DFT results

Lu$_{2}$NaKTe$_{4}$ (R$\bar{3}$m); HSE06; calculated lowest direct bandgap 3.17 eV
Bi2Cd3I12 (P622); HSE06; calculated lowest direct bandgap 3.65 eV
ZrICl$_{2}$ (Pmmn); HSE06; calculated lowest direct bandgap 1.17 eV
LiRbS (P2$_{1}$3); HSE06; calculated lowest direct bandgap 3.95 eV